Calculated properties

## hydroxylated β-Ga2O3(010), with 5.8 terminal OH and 5.8 bridging OH per nm², after replacing 8.7 OH per nm² by Br, removal of one surface atom as GaBr3(g), 1.37 nm² cell
RPBE//r2SCAN+rVV10 results
remark: not checked against measurements; a rebuilt layer, which a real surface needn't reach; an upper bound
removal energy (at the easiest site found, with any ligands taken from the surface): -0.06 eV

## F adsorbed on clean Ir(111), coverage 15.7 nm⁻², removal of one surface atom as IrF6(g), periodic surface cell, 0.76 nm² in area
rev-vdW-DF2//r2SCAN+rVV10 results
remark: not checked against measurements; an upper bound
removal energy (at the easiest site found, with any ligands taken from the surface): 5.27 eV

## HCl-exposed hydroxylated m-HfO2(001) (starting surface 7.6 bridging OH/nm², HCl uptake 5.7 per nm²), removal of one surface atom as HfCl4(g), periodic surface cell, 1.05 nm² in area
r2SCAN+rVV10 results
remark: not checked against measurements; a rebuilt layer, which a real surface needn't reach; an upper bound
removal energy (at the easiest site found, with any ligands taken from the surface): 3.89 eV

## originally adsorbate-free Si(100) with buckled dimer rows in p(2×2) order, with 8.5 H nm⁻² added by adsorption, removal of one surface atom as SiH4(g), periodic surface cell, 1.18 nm² in area
HSE06//r2SCAN+rVV10 results
remark: not checked against measurements; a rebuilt layer, which a real surface needn't reach; an upper bound
removal energy (at the easiest site found, with any ligands taken from the surface): 4.39 eV

## Si0.5Ge0.5(100)-(2×1), with one Cl on each dimer atom, after adsorbing 13.1 O per nm², removal of one surface atom as GeO(g), 1.23 nm² cell
r2SCAN+rVV10 results
remark: not checked against measurements; a rebuilt layer, which a real surface needn't reach; an upper bound; one random arrangement of the alloy
removal energy (at the easiest site found, with any ligands taken from the surface): 4.56 eV

## initially bare Al(110), after adsorbing 8.9 Cl per nm², removal of one surface atom as AlCl3(g), 0.90 nm² cell
RPBE//r2SCAN+rVV10 results
remark: not checked against measurements; a rebuilt layer, which a real surface needn't reach; an upper bound
removal energy (at the easiest site found, with any ligands taken from the surface): 0.20 eV

## F/NiSi(010) (coverage 14.2 atoms nm⁻², clean starting surface, Pnma cell with b shortest), removal of one surface atom as SiF4(g), periodic surface cell, 1.13 nm² in area
rev-vdW-DF2//r2SCAN+rVV10 results
remark: not checked against measurements; a rebuilt layer, which a real surface needn't reach; an upper bound; the starting surface has a lower form
removal energy (at the easiest site found, with any ligands taken from the surface): 0.86 eV

## monolayer MoS2, after adsorbing 1.4 F per nm², removal of one surface atom as SF2(g), 1.40 nm² cell
RPBE//r2SCAN+rVV10 results
remark: not checked against measurements; an upper bound
removal energy (at the easiest site found, with any ligands taken from the surface): 0.52 eV

## α-quartz SiO2(0001) with 9.7 geminal silanols per nm², after adsorbing 2.8 HF per nm², removal of one surface atom as H2O(g), 1.44 nm² cell
RPBE//r2SCAN+rVV10 results
remark: not checked against measurements; an upper bound
removal energy (at the easiest site found, with any ligands taken from the surface): 0.28 eV

## Br-substituted m-ZrO2(-111), initially bare, with 3.0 O per nm² removed and 2 Br added for each, removal of one surface atom as ZrBr4(g), periodic surface cell, 1.33 nm² in area
r2SCAN+rVV10 results
remark: not checked against measurements; an upper bound
removal energy (at the easiest site found, with any ligands taken from the surface): 5.92 eV

## GaN(0001) (0.75 ML OH and 0.25 ML H2O filling the Ga top sites) + 3.8 HF adsorbed per nm², removal of one surface atom as GaF3(g), periodic surface cell, 1.05 nm² in area
RPBE//r2SCAN+rVV10 results
remark: not checked against measurements; a rebuilt layer, which a real surface needn't reach; an upper bound; the polar slab has an unscreened field; the starting surface has a lower form
removal energy (at the easiest site found, with any ligands taken from the surface): 1.40 eV

## reconstruction of the F-bearing fluorinated (10-10) face of hexagonal wurtzite ZnO, after HF adsorption (3.0 molecules nm⁻²), removal of one surface atom as H2O(g), periodic surface cell, 1.34 nm² in area
RPBE//r2SCAN+rVV10 results
remark: not checked against measurements; a rebuilt layer, which a real surface needn't reach; an upper bound
removal energy (at the easiest site found, with any ligands taken from the surface): 1.32 eV

## O adsorbed on clean Pt(111), coverage 11.2 nm⁻², removal of one surface atom as Pt(g), periodic surface cell, 0.80 nm² in area
rev-vdW-DF2//r2SCAN+rVV10 results
remark: not checked against measurements; a rebuilt layer, which a real surface needn't reach; an upper bound; r2SCAN+rVV10's magnetism here may be an artefact
removal energy (at the easiest site found, with any ligands taken from the surface): 6.15 eV

## (111)-oriented bixbyite Y2O3 hydroxylated to 3.1 bridging OH per nm² and then covered with 1.0 adsorbed HF per nm², removal of one surface atom as H2O(g), periodic surface cell, 1.94 nm² in area
r2SCAN+rVV10 results
remark: not checked against measurements; an upper bound
removal energy (at the easiest site found, with any ligands taken from the surface): 1.73 eV

## O adsorbed on clean Cu(100), coverage 11.8 nm⁻², removal of one surface atom as CuO(g), periodic surface cell, 1.01 nm² in area
RPBE//r2SCAN+rVV10 results
remark: not checked against measurements; a rebuilt layer, which a real surface needn't reach; an upper bound
removal energy (at the easiest site found, with any ligands taken from the surface): 4.04 eV

## initially adsorbate-free anatase TiO2(101) with 1.7 × 10¹⁴ O atoms/cm² replaced, 2 F for each O, removal of one surface atom as TiF4(g), periodic surface cell, 1.16 nm² in area
r2SCAN+rVV10 results
remark: not checked against measurements; an upper bound
removal energy (at the easiest site found, with any ligands taken from the surface): 5.80 eV

## β-Si3N4(0001) with 6.0 F and 6.0 NH per nm², after adsorbing 5.3 HF per nm², removal of one surface atom as NH3(g), 1.50 nm² cell
rev-vdW-DF2//r2SCAN+rVV10 results
remark: not checked against measurements; a rebuilt layer, which a real surface needn't reach; an upper bound
removal energy (at the easiest site found, with any ligands taken from the surface): 0.84 eV

## originally adsorbate-free Ge(100) with buckled dimer rows in p(2×2) order, with 7.8 H nm⁻² added by adsorption, removal of one surface atom as GeH2(g), periodic surface cell, 1.28 nm² in area
RPBE//r2SCAN+rVV10 results
remark: not checked against measurements; a rebuilt layer, which a real surface needn't reach; an upper bound
removal energy (at the easiest site found, with any ligands taken from the surface): 2.73 eV

## initially clean (0001) facet of α-phase Al2O3 with HF adsorbed to a surface density of 5.1 × 10¹⁴ molecules/cm², removal of one surface atom as H2O(g), periodic surface cell, 1.37 nm² in area
HSE06//r2SCAN+rVV10 results
remark: not checked against measurements; a rebuilt layer, which a real surface needn't reach; an upper bound
removal energy (at the easiest site found, with any ligands taken from the surface): 2.36 eV

## Br adsorbed on clean Ag(100), coverage 3.0 nm⁻², removal of one surface atom as Ag(g), periodic surface cell, 1.33 nm² in area
r2SCAN+rVV10 results
remark: not checked against measurements; an upper bound
removal energy (at the easiest site found, with any ligands taken from the surface): 3.56 eV

## InP(110) + 8.2 F/nm² (adsorbed on the bare surface), removal of one surface atom as InF3(g), periodic surface cell, 1.47 nm² in area
rev-vdW-DF2//r2SCAN+rVV10 results
remark: not checked against measurements; a rebuilt layer, which a real surface needn't reach; an upper bound
removal energy (at the easiest site found, with any ligands taken from the surface): 3.24 eV

## TiN(100) + 2.8 F/nm² (adsorbed on the bare surface), removal of one surface atom as TiF(g), periodic surface cell, 0.71 nm² in area
RPBE//r2SCAN+rVV10 results
remark: not checked against measurements; an upper bound
removal energy (at the easiest site found, with any ligands taken from the surface): 6.73 eV

## initially clean amorphous InGaZnO4 after adsorption of 1.7 HCl/nm², removal of one surface atom as ZnCl2(g), periodic surface cell, 1.16 nm² in area
HSE06//r2SCAN+rVV10 results
remark: not checked against measurements; a rebuilt layer, which a real surface needn't reach; an upper bound; one patch of a glass that a learned potential made
removal energy (at the easiest site found, with any ligands taken from the surface): 2.82 eV

## initially bare GaAs(110), after adsorbing 11.8 Cl per nm², removal of one surface atom as AsCl3(g), 1.35 nm² cell
rev-vdW-DF2//r2SCAN+rVV10 results
remark: not checked against measurements; a rebuilt layer, which a real surface needn't reach; an upper bound
removal energy (at the easiest site found, with any ligands taken from the surface): 1.53 eV